formula; system; theory; remark; O 1s binding energy shift without final-state effects, relative to the O average in the defect-free film [eV]; initial-state O 1s core-level shift (CLS) from the same atom's binding energy in the pristine structure [eV]
indium gallium oxide (amorphous, 3 In per 1 Ga); "O atom (bonded to 3 In and 1 Ga; 2.60 Å from the defect) at an O vacancy holding one H (charge -1; as H on metal; the missing O was bonded to 4 In; nearest metals In at 2.0 Å, In at 2.3 Å, In at 2.3 Å, In at 2.3 Å and In at 3.6 Å)"; r²SCAN; "not checked against measurements; a learned potential made the glass; it may ionize in a larger cell; metals trap two of the electrons, and in HSE06 such forms are almost never as stable as charge +1; without the cell's charged background, about 0.2 eV higher per unit of positive charge; with the core hole its sign may differ"; 0.37; 0.04
amorphous In-Ga-Zn-O (In:Ga:Zn = 3:2:1); "O atom (bonded to 2 In, 1 Ga and 1 Zn; to 1 In, 1 Ga and 1 Zn without the defect; 3.34 Å from the defect) at an O vacancy (charge +2; the missing O was bonded to 1 In and 2 Ga; nearest metals Ga at 1.7 Å, In at 2.3 Å, Ga at 2.9 Å, Ga at 3.0 Å and In at 3.5 Å)"; r²SCAN; "not checked against measurements; a learned potential made the glass; without the cell's charged background, about 0.2 eV higher per unit of positive charge; with the core hole its sign may differ"; 0.37; -0.03